We ran r²SCAN on Hf2ZrNbO (P4/mmm) and found that its electric field gradient Vzz at Hf is 8.39 ×10²¹ V/m², its EFG asymmetry parameter η at the Hf site is 0.16, its Hf quadrupolar coupling magnitude is 684 MHz, its frequency of the uppermost Hf NQR line is 146 MHz, its electric field gradient Vzz at Zr is 3.50 ×10²¹ V/m² and its EFG asymmetry parameter η at the Zr site is 0.00. We ran r²SCAN + SOC on CsCaCO3F (P-62m, #189) and found that its SOC-corrected r2SCAN band gap is 5.21 eV. When CsLi3Ca4Br12 (Im-3) is calculated with r²SCAN+rVV10, the cell volume per atom is 30 A^3/atom. We ran r²SCAN on GaOF (P21/c) and found that its fluorine 2p occupation number per atom is 5.5 and its centre of gravity of the occupied F 2p states with respect to the top of the valence band is -3.32 eV. We ran r²SCAN on Pu2Na2O7 (C2/m, #12) and found that its electron effective mass along [001] is 1.6 m_e and its electron effective mass me* along the b direction is 3.0 m_e. When Al4PdSc (Cmcm, #63) is calculated with r²SCAN, the closest Pd–Al contact distance is 2.44 Å, the NN Al–Al separation is 2.67 Å and the closest Sc–Al contact distance is 2.85 Å. When GaCo4Mn15 (P4/mmm, #123) is calculated with r²SCAN, the local magnetic moment on Ga is -0.09 μB. We ran r²SCAN+U on CrFrF5 (Pnma, #62) and found that its chromium 3d occupation number per atom is 3.7, its centre of gravity of the occupied Cr 3d states with respect to the top of the valence band is -3.39 eV, its fluorine 2p occupation number per atom is 5.5 and its centre of gravity of the occupied F 2p states with respect to the top of the valence band is -3.14 eV. We ran r²SCAN+rVV10 shifted to the HSE06 gap on C28H26N4O4 (P-1, #2) and found that its principal refractive index at 589 nm (37° from b) is 1.62, its n(589 nm) at 39° from the a axis is 1.77 and its principal refractive index at 589 nm (axis inclined 49° to c) is 2.23. We ran r²SCAN on La2Ni2Cu3 (C2/m) and found that its formation enthalpy is -0.2 eV atom⁻¹. We ran r²SCAN+rVV10 on Au2BaGeSe4 (I222, #23) and found that its Pugh's ratio B/G is 3.28, its vl is 2.63 km/s, its shear-wave speed cs is 1.23 km/s, its Debye velocity is 1.38 km/s, its Debye characteristic temperature is 136 K and its glass limit of κ_lat is 0.31 W/mK. When UPd3Cs2Se6 (Fmmm, #69) is calculated with r²SCAN+rVV10, the U-site μ_spin magnitude (incl. SOC) is 1.75 μB and the total spin magnetic moment with spin-orbit coupling is 1.90 μB per formula unit. We ran r²SCAN on CsNpS2O8 (P21/c, #14) and found that its energy offset ΔE to the next same-spin valence band is 0.00 eV and its energy separation between the spin-up and spin-down valence-band maxima is 2.94 eV. When Ir12HfSc3 (P4/mmm, #123) is calculated with r²SCAN, the spectral position of the reflectivity minimum is 440 nm and the R at the reflectance dip is 42 %. When Y3Sb2P (P-3m1, #164) is calculated with r²SCAN+rVV10, the closest Y–P contact distance is 2.89 Å and the closest Y–Sb contact distance is 3.05 Å. We ran r²SCAN on Ga3Sr3Si2 (Cmcm, #63) and found that its elastic stiffness constant C44 is 34.5 GPa, its elastic stiffness constant C55 is 46.7 GPa and its elastic stiffness constant C66 is 33.9 GPa. When Hf5Sn2 (Cmcm) is calculated with r²SCAN, the mean Bader charge on hafnium atoms is 0.73 e and the mean Bader charge on tin atoms is -1.82 e. When ZrInCuSeS2 (Cmcm, #63) is calculated with r²SCAN, the electric field gradient Vzz at Se is -5.14 ×10²¹ V/m², the EFG asymmetry parameter η at the Se site is 0.80, the electric field gradient Vzz at S is 2.92 ×10²¹ V/m², the EFG asymmetry parameter η at the S site is 0.12, the S quadrupolar coupling magnitude is 4.90 MHz and the frequency of the uppermost S NQR line is 2.46 MHz. When InCu2AgS4 (I-42m, #121) is calculated with r²SCAN, the elastic stiffness constant C11 is 82.4 GPa, the elastic stiffness constant C12 is 71.4 GPa, the elastic stiffness constant C13 is 69.5 GPa, the elastic stiffness constant C33 is 89.0 GPa, the elastic stiffness constant C44 is 22.2 GPa and the elastic stiffness constant C66 is 30.0 GPa. When Y3RhIr2In2Sn (Amm2) is calculated with r²SCAN, the ε2^inter(0.5 eV) is 61, the ε2^inter(0.75 eV) is 50, the ε2^inter(1 eV) is 35, the ε2^inter(1.25 eV) is 22, the ε2^inter(1.5 eV) is 20 and the ε2^inter(2 eV) is 12. We ran r²SCAN+rVV10 on Rb4CuAuP2 (C2/m) and found that its mean atoms-in-molecules (AIM) basin volume for Rb is 27.8 Å³, its mean atoms-in-molecules (AIM) basin volume for Cu is 22.0 Å³, its mean atoms-in-molecules (AIM) basin volume for Au is 31.6 Å³ and its mean atoms-in-molecules (AIM) basin volume for P is 34.1 Å³. When SrHf4P6O24 (R-3, #148) is calculated with r²SCAN, the elastic shear modulus is 48.7 GPa, the Young's modulus of elasticity is 116 GPa, the Poisson ratio is 0.20, the density ρ is 4.48 g/cm3, the hydrostatic bulk modulus is 59.3 GPa and the universal anisotropy index A^U is 1.2. When PuCa2TlCl8 (P2/m, #10) is calculated with r²SCAN+U, the Pu-site μ_spin magnitude (incl. SOC) is 4.56 μB and the total spin magnetic moment with spin-orbit coupling is 4.86 μB per formula unit. When Ga4PbBaO8 (Imm2, #44) is calculated with r²SCAN, the closest Ga–O contact distance is 1.84 Å, the closest Pb–O contact distance is 2.47 Å and the closest Ba–O contact distance is 2.78 Å.